When an In atom (neighbours O at 2.06, 2.08, 2.14, 2.19 and 2.23 Å; nearest metal Zn at 3.06 Å; 5.03 Å from the defect) at interstitial H (charge 0; as H on metal; nearest metals Zn at 1.7 Å, Zn at 1.7 Å, Zn at 2.6 Å, Zn at 2.7 Å and Zn at 3.0 Å) in a-InGaZnO4 (cooling rate 270 K/ps) is calculated with LAK on r2SCAN geometries (remark: a learned potential made the glass; the isotropic part lacks core polarization; this form is never the stable one in HSE06), the ¹¹⁵In isotropic hyperfine coupling constant is -20.4 MHz, the smallest-magnitude principal value of the ¹¹⁵In hyperfine tensor is -19.3 MHz, the ¹¹⁵In hyperfine interaction along the principal axis of second-strongest coupling is -20.8 MHz and the A_max(¹¹⁵In) (hyperfine principal value of largest magnitude) is -21.1 MHz.
We ran LAK on r2SCAN geometries on an In atom (neighbours O at 2.00, 2.06, 2.07, 2.19 and 2.64 Å; nearest metal Ga at 3.27 Å; 4.62 Å from the defect) at an O vacancy holding two H (charge +1; as H2; the missing O was bonded to 1 In and 2 Ga; nearest metals Ga at 2.1 Å, In at 2.5 Å, Ga at 2.6 Å, Ga at 2.9 Å and Ga at 3.4 Å) in amorphous In-Ga-Zn oxide (In:Ga:Zn = 1:4:1) (remark: not checked against measurements; a learned potential made the glass; the isotropic part lacks core polarization; this form is never the stable one in HSE06) and found that its ¹¹⁵In isotropic hyperfine coupling constant is 76.0 MHz, its smallest-magnitude principal value of the ¹¹⁵In hyperfine tensor is 74.0 MHz, its ¹¹⁵In hyperfine interaction along the principal axis of second-strongest coupling is 75.0 MHz and its A_max(¹¹⁵In) (hyperfine principal value of largest magnitude) is 79.0 MHz.